intermetallic Lu2IrCo (P4/mmm, no. 123) was studied in DFT-LDA (remark: doubtful: the smearing may have much effect on the result), where its density of states within about 0.2 eV of the Fermi energy equals 0.540 states/eV per atom, its mean Fermi velocity ⟨vF⟩ equals 3.890 10⁵ m/s and its maximum local spin moment equals 0.000 μB.